formula, system, functional, remark, result
the reaction cyclo[C(CH2CH3)(O)CHCCHCH]* → CH3CH2C(O)CHCCHCH* on Ir(211), -, optB88-vdW//rev-vdW-DF2, the same calculation in rev-vdW-DF2 missed its lab check, forward activation barrier from the adsorbed reactant 0.82 eV
the reaction CHC* → CH* + C* on Ru(10-11), -, r2SCAN+rVV10//rev-vdW-DF2, the same calculation in rev-vdW-DF2 missed its lab check, forward activation barrier from the adsorbed reactant 0.52 eV
CH3CHCH2* → CH3CHCH* + H* on Mo(111), -, RPBE//rev-vdW-DF2, -, forward activation barrier from the adsorbed reactant 0.67 eV; E_TS relative to the gas-phase reactant 0.13 eV
"bond-breaking step HCOOH* → HCOO* + H* on chlorine-precovered rhodium (111), 6.0 Cl nm⁻²", periodic surface cell of 1.01 square nanometres, optB88-vdW//rev-vdW-DF2, the same calculation in rev-vdW-DF2 missed its lab check on clean surfaces' barriers, forward activation barrier from the adsorbed reactant 0.57 eV; transition-state energy relative to the separately adsorbed products 0.73 eV; ΔE_TS relative to the clean surface (gas-phase reference for both) 0.15 eV
fragmentation of surface-bound Al(CH3CH(CH2)CH3)I into AlI and CH3CH(CH2)CH3 adsorbates on the aluminum-terminated (110) facet of Al3Ti, -, r2SCAN+rVV10//rev-vdW-DF2, the same calculation in rev-vdW-DF2 missed its lab check; the top lies below the separated reactants or products, forward activation barrier from the adsorbed reactant 0.51 eV
"Cl atom transfer from adsorbed SiCl3CH3 to the Si-terminated CoSi2(111) surface, leaving SiCl2CH3*", -, rev-vdW-DF2, this method missed its lab check, forward activation barrier from the adsorbed reactant 1.01 eV; E_TS relative to the gas-phase reactant 0.60 eV
elementary step C2H5* + * → CH3* + CH2* on Al-terminated RuAl(100), -, RPBE//rev-vdW-DF2, -, forward activation barrier from the adsorbed reactant 2.38 eV